Computed values

According to DFT (r2SCAN), Hg (Cmmm, #65) has a bulk modulus of 30 GPa. Measurements on Hg (solid, R-3m) find a bulk modulus of 38.2 GPa (solid, below room temperature).
According to DFT (r2SCAN), Mg₈AgZn₂ (Immm, #71) has a bulk modulus of 49 GPa.
According to DFT (r2SCAN), CaNiSi (P21/c) has a bulk modulus of 60 GPa.
According to r2SCAN+rVV10, SrLa₂GeN (P4/mmm, #123) has a bulk modulus of 70 GPa.